Calculated properties

1. CrB/AlGaN2(0001) contact: r2SCAN meta-GGA interfacial energy 2.70 J/m2